DFT results

Within r²SCAN+rVV10, an unsupported 6-cation-layer (001) slab cleaved from ferroelectric o-ZrO2 (Pca21) (polar c axis, OH⁻ groups added to the positive face and H⁺ ions to the negative face, 1 of each per 27 Å² surface cell) (remark: not checked against measurements) is found to have a film-center polar displacement along the bulk polar direction divided by the bulk polar displacement of 110 %, a magnitude of the lateral cation–anion polar displacement at the film's mid-thickness of 0.007 Å and a polar displacement Δz (cation minus anion) in the central layers of the slab, toward the positive surface of 0.317 Å. Within r²SCAN+rVV10, an unsupported 4-cation-layer (010) slab cleaved from ferroelectric o-HfO2 (Pca21) (polar along c, both faces bare) (remark: not checked against measurements; it may have no barrier to the lower form; only metastable) is found to have a film-center polar displacement along the bulk polar direction divided by the bulk polar displacement of 115 %, a magnitude of the lateral cation–anion polar displacement at the film's mid-thickness of 0.329 Å and an out-of-plane cation–anion polar displacement magnitude δ⊥ at the film center of 0.000 Å.